Calculated properties

According to optB88-vdW, TaSi$_{2}$ (space group Fddd, No. 70) has a density of states within about 0.2 eV of the Fermi level of 0.269 states/eV per atom.
According to TASK, Pb$_{5}$SSe$_{2}$Te$_{2}$ (space group R3m, No. 160) has a hole mass (harmonic mean over directions) of 0.153 m_e.
According to HSE06 hybrid DFT, In$_{2}$PbCl$_{6}$ (space group R3, No. 146) (remark: doubtful: it includes the strain energy of another functional's geometry) has a formation energy of -1.13 eV/atom.
According to HISS+SOC, LaPt2Ge2 (space group I4/mmm) (on the lattice of LaNi2Ge2) has a density of states within about 0.2 eV of the Fermi level of 0.439 states/eV per atom.